Simulation summary

* Cu$_2$GaBS$_4$ in #82, temperature: 300, mass of: B, mass: 3.0: Boltzmann equation in r2SCAN, with B's mass set to 3 relative coherence contribution to the lattice thermal conductivity at 300 K (BTE, r2SCAN, one element's mass changed) 2.00 %, r2SCAN BTE 4ph share of heat-carrying phonon scattering at T = 300 K with mass substitution on one element 10.0 %, κ-weighted median phonon MFP at 300 K with mass substitution on one element (Boltzmann transport, r2SCAN meta-GGA) 117.3 nm, lattice thermal conductivity along the a axis at 300 K from the Boltzmann transport equation in r2SCAN with the atomic mass of one element changed 6.81 W/m·K, b-direction κ$_{ph}$ at 300 K from the Peierls–Boltzmann equation at the r²SCAN level, with one element assigned a different atomic mass 6.81 W/m·K, κ$_L$ along c at 300 K (r2SCAN BTE, mass of one atomic species changed) 7.28 W/m·K